With r2SCAN+rVV10 with HSE06 band edges, we obtain for the Ag<sub>2</sub>SO<sub>4</sub>(001) [Fddd]/Tl<sub>2</sub>BeF<sub>4</sub>(100) [Pnma] heterointerface a valence offset (film less substrate) of 0.83 eV and a conduction offset (film less substrate) of -1.08 eV.
Calculations on PtSSe on MoSTe with r2SCAN+rVV10 with HSE06 band edges (remark: this method failed a lab check: barrier for holes) yield a hole barrier from the lower sheet into the upper of 1.189 eV.
Calculations on the interface of CaZrO<sub>3</sub> with PbTiO<sub>3</sub>, strained to CaZrO<sub>3</sub> (001) with a dielectric-dependent hybrid + SOC yield a hole barrier from the first layer into the second of -1.537 eV, a calculated first layer's gap of 6.155 eV and a calculated second layer's gap of 2.338 eV.
Calculations on the HgIn(01-12) [R-3m]/OsP<sub>2</sub>(010) [Pnnm] interface with r2SCAN+rVV10 with HSE06 band edges (remark: this method failed a lab check: a barrier's change between two metals on one substrate) yield an electron barrier of 0.12 eV and a hole barrier of 1.26 eV.
With r2SCAN+rVV10, we obtain for P63/mmc Ti2AlC(0001) on P42/n Hf3Ge(110) a work of separation of 3.85 J/m², a shortest distance across of 2.88 Å and a contact potential of 0.89 eV.
Calculations on P6422 TaSi2(0001) on Cmc21 Ag5SbS4(110) with r2SCAN+rVV10 yield a shortest distance across of 2.28 Å and an interface dipole of -0.67 eV.
With r2SCAN+rVV10 with HSE06 band edges, we obtain for the WTe<sub>2</sub>(001) [Pmn2<sub>1</sub>]/GdVO<sub>4</sub>(100) [I4<sub>1</sub>/amd] interface (remark: this method failed a lab check: a barrier's change between two metals on one substrate; 4f levels left out) an electron barrier of 0.86 eV and a hole barrier of 3.60 eV.
Calculations on Si0.5625Ge0.40625Sn0.03125/Si on Si0.09375Ge0.90625(001) with HSE06 + SOC yield an electron barrier from the first layer into the second of -0.413 eV, a hole barrier from the first layer into the second of 0.211 eV, a calculated first layer's gap of 0.729 eV and a calculated second layer's gap of 0.527 eV.
Calculations on Fm-3m CoSi2(110) on Cmcm Ta3N5(001) with r2SCAN+rVV10 yield a shortest distance across of 1.80 Å and an interface dipole of 0.81 eV.
With r2SCAN+rVV10, we obtain for Pm-3m ZrRu(111) on P63/mmc MoTe2(0001) a shortest distance across of 2.60 Å and an interface dipole of -0.15 eV.
With r2SCAN+rVV10, we obtain for a film of Na(110) [Im-3m] on TiPtGe(110) [F-43m] a shortest distance across of 2.94 Å and an interface dipole of -1.51 eV.
Calculations on a Cd(0001)/CaWO<sub>4</sub>(001) stack with r2SCAN+rVV10 with HSE06 band edges yield an electron barrier of 0.87 eV.
With r2SCAN+rVV10, we obtain for Sn(100) on SnO2-ended BaSnO3(001) (cubic perovskite structure) a spacing of 2.15 Å.
Calculations on Fd-3m SrPd2(100) on Fm-3m NaBr(100) with r2SCAN+rVV10 with HSE06 band edges (remark: this method failed a lab check: a barrier's change between two metals on one substrate) yield an electron barrier of 1.26 eV and a hole barrier of 4.08 eV.
Calculations on a W<sub>2</sub>B/InP(110) Schottky junction with r²SCAN yield an interface energy of 1.85 J/m².
With r²SCAN, we obtain for the Ho<sub>2</sub>Ti<sub>2</sub>O<sub>7</sub>/4H-SiC interface (remark: a learned potential made the glass) an insulator density of 6.080 g/cm³ and an insulator's optical permittivity of 4.228.
With r2SCAN+rVV10, we obtain for Fm-3m Ag(111) on Pbcn BiVO4(001) (remark: this method failed a lab check: work of separation) a work of separation of 0.69 J/m².
Calculations on a film of Nb<sub>2</sub>GaC(0001) [P6<sub>3</sub>/mmc] on TiN(100) [Fm-3m] with r2SCAN+rVV10 yield a work of separation of 2.98 J/m², a shortest distance across of 2.21 Å and a contact potential of 2.08 eV.
Calculations on the interface of In<sub>0.1875</sub>Ga<sub>0.8125</sub>As<sub>0.5</sub>Sb<sub>0.5</sub> with Hg<sub>0.375</sub>Zn<sub>0.3125</sub>Mg<sub>0.3125</sub>S<sub>0.875</sub>Te<sub>0.125</sub>, strained to InP (110) with HSE06 + SOC yield a hole barrier from the first layer into the second of 1.303 eV, a calculated first layer's gap of 0.609 eV and a calculated second layer's gap of 1.488 eV.
Calculations on a film of Ir(111) [Fm-3m] on TiIr<sub>3</sub>(111) [Pm-3m] with r2SCAN+rVV10 yield a work of separation of 6.14 J/m², a shortest distance across of 2.66 Å and a contact potential of 0.52 eV.
Calculations on a Tl(0001)/CoSi<sub>2</sub>(110) stack with r2SCAN+rVV10 yield a work of separation of 1.46 J/m², a work of adhesion (at most twice the metal's surface energy) of 0.94 J/m², a contact angle of 0 degrees and a spacing of 2.34 Å.
With r2SCAN+rVV10 with HSE06 band edges, we obtain for the Ca<sub>4</sub>P<sub>2</sub>O(001) [I4/mmm]/GeAsSe(001) [Pnna] heterointerface a valence offset (film less substrate) of 1.01 eV and a conduction offset (film less substrate) of 0.77 eV.
With r2SCAN with HSE06 band edges, we obtain for an IrSi/Si(100) Schottky junction, with Se segregation (remark: this method failed its lab check) an electron barrier of 0.47 eV and a hole barrier of 0.65 eV.
With r2SCAN+rVV10 with HSE06 band edges, we obtain for the Si(100) [Fd-3m]/NiO(100) [Fm-3m] heterointerface a valence offset (film less substrate) of 2.15 eV and a conduction offset (film less substrate) of -1.36 eV.
Calculations on a Pt/InGaAs<sub>2</sub>(110) Schottky junction with r²SCAN yield an interface energy of -0.56 J/m².
With r2SCAN+rVV10, we obtain for a film of Pt(100) [Fm-3m] on NdSF(001) [P4/nmm] (remark: this method failed a lab check: work of separation) a work of separation of 2.28 J/m².
Calculations on amorphous GaYO3 on 4H-SiC with dielectric-dependent PBE0 (remark: a learned potential made the glass) yield a calculated insulator gap of 5.424 eV.
Calculations on the Al<sub>2</sub>Hf<sub>2</sub>O<sub>7</sub>/1L WS<sub>2</sub> interface with dielectric-dependent PBE0 (remark: a learned potential made the glass; this method failed its lab check) yield a calculated insulator gap of 6.642 eV.
Calculations on the Al<sub>0.5</sub>Hf<sub>0.5</sub>O<sub>1.07</sub>N<sub>0.46</sub>/4H-SiC interface with dielectric-dependent PBE0 (remark: a learned potential made the glass) yield a calculated insulator gap of 4.774 eV.
Calculations on a Be/ZnO(0001) Schottky junction with r2SCAN with HSE06 band edges (remark: this method failed its lab check) yield an electron barrier of -0.47 eV and a hole barrier of 2.97 eV.
Calculations on 1L arsenene on a Cu(111) electrode with r2SCAN+rVV10 yield a unrelaxed work of separation of 1.229 J/m², a spacing of 2.285 Å, a work function of the contact of 4.955 eV and a change of vacuum level on adding the sheet of -0.605 eV.
With HSE06 with r2SCAN's spin-orbit shift, we obtain for a WTeSe/HfNBr van der Waals heterostructure a calculated lower sheet's gap of 2.972 eV and a calculated upper sheet's gap of 1.493 eV.